Simulation summary

GGA-PBEsol run on TaTi intermetallic (P4/nmm), superlattice with 4/4 periodicity finished: average volume per atom = 17 Å³/atom
HSEsol run on W2RhAg intermetallic (P4/mmm) finished: theoretical E_gap = 0.0 eV
r²SCAN run on RhAuCd4 intermetallic (P4/mmm) finished: ΔH_f = -0.1 eV per atom
WC run on niobium molybdenum arsenide (NbMoAs2) (Imm2), superlattice with 1/1 periodicity (remark: doubtful: it includes the strain energy of another functional's geometry) finished: ΔH_f = -0.5 eV per atom
r²SCAN run on InBiV2O8 (P2/c), 2 + 2 superlattice (remark: doubtful: two programs disagree under PBEsol) finished: extinction coefficient κ (λ = 193 nm) = 1.667
HSE06 run on indium(III) nitride (P42/mnm) finished: median ħω of optical transitions = 6.178 eV
GGA-PBEsol run on FeNiCo6Al4 intermetallic (Pmmm), superlattice with 1/1 periodicity finished: average volume per atom = 11 Å³/atom
MACE-MPA-0 (machine-learned potential) run on vanadium molybdenum boride (VMoB3) (C2/m), superlattice with 2/2 periodicity finished: G_VRH = 220.3 GPa, Young's modulus (Voigt–Reuss–Hill average) = 543.5 GPa, ν_H = 0.234, longitudinal sound velocity v_l (polycrystalline) = 9.725 km s⁻¹, isotropic aggregate V_S = 5.733 km s⁻¹, Debye temperature from elastic wave velocities = 913.1 K
PBEsol+DMFT run on B2 MoW (Pm-3m), 1 + 1 superlattice (remark: doubtful: the result may have an error that comes from the set-up or the analysis) finished: effective mass enhancement = 1.057
GGA-PBEsol run on Fe4Ti2SiGe (P4/mmm), 3 + 3 superlattice finished: average volume per atom = 11 Å³/atom
evGW@r²SCAN run on Zn4TeSSe2 (I-4), 1 + 1 superlattice (remark: doubtful: differences from other cells or methods may come from unequal k-meshes, smearings or other settings) finished: theoretical E_gap = 2.7 eV
r²SCAN run on B2 MgLi (Pm-3m) finished: average volume per atom = 20 Å³/atom
rVV10 run on CdI2-type hafnium disulphide finished: harmonic average of the effective mass of holes over crystal directions = 0.708 m_e
AM05 run on Hf2Ru2SiGe (P-6m2), superlattice with 1/1 periodicity finished: average volume per atom = 16 Å³/atom
r²SCAN run on Ba2NiPtRu2Ge4 (P-4m2), superlattice with 1/1 periodicity finished: theoretical E_gap = 0.0 eV
SCAN run on MoWCr2Ni2 intermetallic (Imm2), superlattice with 1/1 periodicity finished: density of states within about 0.4 eV of the Fermi energy = 1.073 states/eV per atom